Crystal & Space group & Functional & Result \\
\hline
CrN (chromium mononitride) & #194 & DFT (r2SCAN) & m* of holes parallel to the (001) plane 2.6 m_e; hole effective mass along the c axis 2.9 m_e \\
RhPdBi2 & #164 & DFT (r2SCAN) & modulus of rigidity 33.2 GPa; E 90.5 GPa; Poisson ratio (ν) 0.36; D_calc 11.9 g cm⁻³; bulk modulus B 110 GPa; universal anisotropy index A^U 0.46 \\
Sc3CoRu2Sn3 & #189 & DFT (r2SCAN) & real relative permittivity (n² − k²) at 633 nm 7.1; dielectric loss factor ε″ at 633 nm wavelength 18 \\
La2Au4ZnBi & P-3m1 & DFT (r2SCAN) & unscreened Drude plasma energy 3.40 eV; unscreened plasma energy (minimum over polarisation directions) 2.40 eV; lowest volume plasmon energy E_p 11.99 eV; solar-weighted absorptance of an optically thick sample 43 %; T_vis of a 10 nm film 26 %; width of the photon-energy range with hyperbolic dispersion 0.00 eV \\
Cs2MnCl2F2 & I4/mmm & r²SCAN+U+rVV10 shifted to the HSE06 gap & n_⊥c (λ = 589 nm) 1.66; refractive index along the c axis at 589 nm 1.69 \\
Ti7Nb3 & Immm & DFT (r2SCAN) & minimum titanium–niobium bond distance d_min 2.67 Å; nearest-neighbour spacing d(Ti–Ti) 2.77 Å \\
W3PdB3 & #63 & DFT (r2SCAN) & imaginary dielectric function ε_2 (interband only) at 0.5 eV 40; imaginary dielectric function ε_2 (interband only) at 0.75 eV 48; imaginary dielectric function ε_2 (interband only) at 1 eV 47; imaginary dielectric function ε_2 (interband only) at 1.25 eV 33; imaginary dielectric function ε_2 (interband only) at 1.5 eV 31; imaginary dielectric function ε_2 (interband only) at 2 eV 25 \\
CsKPo & P4/nmm & hybrid DFT (HSE06) & calculated lowest direct bandgap 2.20 eV; calculated E_g (with SOC) 1.54 eV; calculated smallest direct gap including spin–orbit coupling (SOC) 1.54 eV \\